Crystal, Symmetry, Case, Theory, Remark, Result
OSG (SiCOH) with a Si-CH2-Si to Si-O-Si ratio of 1:3 (Si32C16O48H32 cell), -, "one CO2 molecule, energetically preferred site in one glass model, centered 2.76 Å from the nearest atom of the unperturbed network, closest approach O–H at 2.62 Å", r2SCAN on r2SCAN+rVV10 geometries, not checked against measurements; the glass is a bond-switching model, "solution energy (relative to the free gas, negative if bound) -0.17 eV"
interstitial Al in amorphous TiO2, -, "+3 charge state, Fermi level at the middle of the gap, averaged over supercells using the most stable site in each", HSE06 on r2SCAN geometries, not checked against measurements; a learned potential made the glass, solution energy relative to a free aluminum atom -10.49 eV
interstitial Mo in amorphous GeSe2, -, "+3 charge state, Fermi level at the middle of the gap, averaged over supercells using the most stable site in each", DFT-r2SCAN, not checked against measurements; a learned potential made the glass; the guest binds to a flaw of the glass in some cells; the glass settled further in some cells; charge or spin leaves the guest in some cells, heat of solution relative to bulk Mo 2.18 eV; solution energy relative to a free molybdenum atom -3.43 eV
interstitial Ge in amorphous TaN, -, "initially placed in the largest voids and relaxed, averaged over sites", PBEsol on r2SCAN geometries, not checked against measurements; a learned potential made the glass; the glass settled further at some sites, heat of solution relative to bulk Ge 0.91 eV
interstitial Ca in amorphous SiO2, -, "+2 charge state, Fermi level at the middle of the gap, averaged over supercells using the most stable site in each", PBEsol on r2SCAN geometries, not checked against measurements; a learned potential made the glass, heat of solution relative to bulk Ca -1.80 eV; solution energy relative to a free calcium atom -3.91 eV
hydrogenated amorphous silicon nitride (SiN:H) with 20% H (modelled as Si44N62H26), -, "one H2O molecule, at one cell's lowest site, centred 2.05 Å from the nearest atom of the undisturbed glass, closest contact H to N 1.86 Å", r2SCAN+rVV10, "not checked against measurements; the glass is a bond-switching model; for the intact gas, which may also react with the glass", "solution energy (relative to the free gas, negative if bound) -0.82 eV; ZPE correction to the solution energy 0.11 eV"
Si2 Ti1, Fddd, "point defect Cl(i), energetically most favorable site, Cl dislodges Si and takes its place, 5 Ti and 10 Si around Cl, host Si moved off regular sites, for HCl decomposing to dissolved Cl and free H2", PBEsol on rescaled r2SCAN geometries, not checked against measurements, solution energy without ZPE correction 4.46 eV; impurity solution energy after r2SCAN zero-point correction 4.46 eV
amorphous Si4O5N2, -, "one N2 molecule, at one cell's lowest site, centred 3.06 Å from the nearest atom of the undisturbed glass, closest contact N to O 2.93 Å", rev-vdW-DF2 on r2SCAN+rVV10 geometries, not checked against measurements; a learned potential made the glass, "solution energy (relative to the free gas, negative if bound) -0.24 eV"
interstitial La in amorphous Ga2O3, -, "+1 charge state, Fermi level at the middle of the gap, averaged over supercells using the most stable site in each", r2SCAN+rVV10 on r2SCAN geometries, not checked against measurements; a learned potential made the glass, heat of solution relative to bulk La -6.03 eV; solution energy relative to a free lanthanum atom -10.24 eV
interstitial W in amorphous Ta50C25N25, -, "initially placed in the largest voids and relaxed, averaged over sites", DFT-r2SCAN, not checked against measurements; a learned potential made the glass; the glass settled further at some sites, heat of solution relative to bulk W 0.85 eV
interstitial Cu in amorphous La2Si2O7, -, "-1 charge state, Fermi level at the middle of the gap, averaged over supercells using the most stable site in each", HSE06 on r2SCAN geometries, not checked against measurements; a learned potential made the glass, solution energy relative to a free copper atom 0.24 eV
interstitial Co in organosilicate glass (SiCOH) with a CH3/Si ratio of 2/3, -, "charge state q = 0, lowest-energy site per supercell, averaged over supercells", PBEsol on r2SCAN geometries, not checked against measurements; the glass is a bond-switching model, heat of solution relative to bulk Co 4.38 eV; solution energy relative to a free cobalt atom -1.44 eV
AlN (amorphous), -, "one H2O molecule, energetically preferred site in one glass model, centered 2.15 Å from the nearest atom of the unperturbed network, closest approach H–N at 1.44 Å", PBE0-D3(BJ) on r2SCAN+rVV10 geometries, "not checked against measurements; a learned potential made the glass; for the intact gas, which may also react with the glass", "solution energy (relative to the free gas, negative if bound) 0.24 eV"
N1 Ti1, Fm-3m, "point defect I(i), energetically most favorable site, I dislodges N and takes its place, 6 Ti and 13 N around I, host N moved off regular sites, for HI decomposing to dissolved I and free H2", PBEsol on rescaled r2SCAN geometries, "not checked against measurements; the small cell strains the interstitial, raising its energy", solution energy without ZPE correction 14.31 eV; impurity solution energy after r2SCAN zero-point correction 14.34 eV
an extra Na atom in amorphous Ru50Ta50, -, "relaxed from the largest voids, mean over sites", RPBE on r2SCAN geometries, not checked against measurements; a learned potential made the glass, heat of solution relative to bulk Na 2.80 eV; saddle-point solution energy of the lowest-barrier hop vs. bulk Na 4.35 eV
an extra Ru atom in borophosphosilicate glass with three B and two P to 14 Si, -, "charge +1, Fermi level at mid-gap, mean over cells' lowest sites", r2SCAN+rVV10 on r2SCAN geometries, not checked against measurements; the glass is a bond-switching model, heat of solution relative to bulk Ru 3.97 eV; solution energy relative to a free ruthenium atom -2.70 eV
W, Im-3m, "N trapped at a vacancy, N next to 5 W, including the vacancy's formation, N taken from NH3 with release of H2", RPBE on rescaled r2SCAN geometries, not checked against measurements, solution energy without ZPE correction 3.38 eV; impurity solution energy after r2SCAN zero-point correction 2.98 eV
interstitial Sr in amorphous Al2O3, -, "charge state q = 0, lowest-energy site per supercell, averaged over supercells", HSE06 on r2SCAN geometries, not checked against measurements; a learned potential made the glass; charge or spin leaves the guest in some cells; the glass settled further in some cells, solution energy relative to a free strontium atom -0.98 eV
C1 W1, P-6m2, point defect Ru(C), optB86b-vdW on r2SCAN geometries, not checked against measurements, "E_sol(Ru), μ_Ru = E_bulk(Ru), μC = E(diamond) 7.79 eV"
Al3 Sc1, Pm-3m, "B bound to the Sc vacancy, B with 4 Al and 1 Sc neighbors, incl. vacancy formation, μ_B from B2H6 with H2 released, μ_Sc from pure Sc", PBEsol on rescaled r2SCAN geometries, not checked against measurements; a site further from the vacancy may bind it more, solution energy without ZPE correction 4.09 eV; impurity solution energy after r2SCAN zero-point correction 3.75 eV
single Co impurity in OSG (SiCOH) with a CH3/Si ratio of 1, -, "+2 charge state, Fermi level at the middle of the gap, averaged over supercells using the most stable site in each", DFT-r2SCAN, not checked against measurements; the glass is a bond-switching model, heat of solution relative to bulk Co 4.81 eV; solution energy relative to a free cobalt atom 0.18 eV
Si3 Ti5, P63/mcm, "point defect Cu(Si), element-rich limits at μi = μi(pure element) or where a vacancy formation energy reaches zero, other compounds neglected", optB86b-vdW on r2SCAN geometries, not checked against measurements, "solution energy of Cu under Ti-rich conditions, relative to bulk Cu 0.06 eV; solution energy of Cu under Si-rich conditions, relative to bulk Cu 2.13 eV"
Ru1 Si1, Pm-3m, "F bound to the Ru vacancy, F with 3 Si and 1 Ru neighbors, incl. vacancy formation, μ_F from HF with H2 released, μ_Ru from pure Ru", RPBE on rescaled r2SCAN geometries, not checked against measurements, solution energy without ZPE correction 4.51 eV; impurity solution energy after r2SCAN zero-point correction 4.44 eV
Al3 Ti1, I4/mmm, "point defect C(i), energetically preferred site, surrounded by 4 Al and 2 Ti, C chemical potential from diamond", RPBE on rescaled r2SCAN geometries, not checked against measurements, solution energy without ZPE correction 0.42 eV